First-principles data

ordered Sn₀.₇₅Si₀.₂₅C (P4̄3m, cubic) by DFT-PBEsol => hole mass (harmonic mean over directions) 0.502 m_e
HfZrGe2O8 (I-4) by DFT (r2SCAN) (remark: doubtful) => hole mass (harmonic mean over directions) 1.441 m_e